Formula  Symmetry  Method  Margin of the class by G0W0 [eV]
tetragonal YAsO  P4/nmm  G0W0 from HSE06 with spin-orbit coupling  0.84
TaSe  R-3m  G0W0 from HSE06 with spin-orbit coupling  0.02